DFT results

Crystal	Symmetry	Theory	Result
rhombohedral SrEuTe2	R-3m	r²SCAN+rVV10	sunlight absorbed by an opaque piece 79 %; daylight through a 10 nm film 83 %; width of hyperbolic range 0.00 eV; mean interband ε2 from 800 to 2500 nm 1.9
monoclinic Sr2FePuO6	P2_1/c	r²SCAN+U shifted to the HSE06 gap	calculated onset above band gap 0.21 eV; onset of direct absorption at 10 per μm 3.80 eV; direct absorption at 589 nm 0.00 per μm; efficiency of an ideal solar cell 0.5 μm thick by direct absorption 4.3 %